## GeSnSSe in P4/mmm
DFT-LDA results
atomic volume: 22.2 Å³ per atom

## LiScSe$_2$ in P$\bar{6}$m2
DFT (PBEsol) results
directionally averaged hole effective mass (harmonic mean): 0.579 m₀

## Nb2AsP in Imm2
DFT (PBEsol) results
atomic volume: 16.3 Å³ per atom

## MnCdSn2N2P2 in P3m1, 1 + 1 superlattice
PET-OMat-S (machine-learned potential) results
ΔE$_f$: 0.24 eV per atom

## In$_2$AlGaPAs$_3$ in R3m, 2/2 superlattice
DFT (PBE) results
crystal density: 4.687 g/cc
average nearest-neighbor distance: 2.516 angstrom
a-axis lattice constant: 4.171 angstrom
lattice constant c: 82.13 angstrom
average distance from Ga to its 4 nearest neighbors: 2.511 angstrom
average distance from Al to its 4 nearest neighbors: 2.502 angstrom

## ZrCl$_4$ in P2/c
PBE+D3(BJ) results
remark: doubtful
directionally averaged hole effective mass (harmonic mean): 1.812 m₀

## ZnCdC$_2$O$_6$ in R$\bar{3}$, 1/1 superlattice
DFT (PBEsol) results
average electron effective mass: 0.72 m₀

## Al$_3$P$_2$As in Cm
MACE-MPA-0 (machine-learned potential) results
ΔE$_f$: -0.57 eV per atom

## Cd$_3$HgS$_2$Te$_2$ in P3m1
r2SCAN meta-GGA results
remark: doubtful: it includes the strain energy of another functional's geometry
ΔE$_f$: -0.51 eV per atom

## ZrTi in P-6m2, 1 + 1 superlattice
r2SCAN meta-GGA results
computed E$_{gap}$: 0.00 eV

## TaMoN$_2$ in P$\bar{6}$m2
r2SCAN meta-GGA results
ΔE$_f$: -0.84 eV per atom

## MgSO$_4$ in Cmcm
DFT (PBE) results
ΔE$_f$: -1.96 eV per atom
measured: formation enthalpy = -1284.9 kJ/mol (298 K)